Pb2HfTiS6 (Pmm2) | r2SCAN meta-GGA (remark: doubtful) | directionally averaged hole effective mass (harmonic mean): 0.593 m_e
Mg2GeSiN4 (Pc), at 2.5 GPa | HSE06@PBE | calculated energy gap: 4.97 eV
CaNi5 (P6/mmm, #191) | DFT (PBEsol) | average volume per atom: 13.2 Å³ per atom
Ag2GaSn (P-6m2, #187) | DFT (PBE) | average volume per atom: 20.5 Å³ per atom